compound & case & theory & remark & energy of the initial state relative to the neutral passivated site alone and a free H atom [eV] & energy of the final state relative to the neutral passivated site alone and a free H atom [eV] \\
\hline
interfacial As dangling bond (two Ga and one As back-bond) in Al$_{2}$O$_{3}$ on As-terminated GaAs(001) & 1.2 Å into the GaAs from interface 1, the upper As-terminated (001) face of GaAs against Al2O3, total charge 0, reaction: among the atoms of As• + HCl, a step that breaks Cl-H and forms As-H & HISS & one path at one site in one model; not checked against measurements & -1.11 & -3.07 \\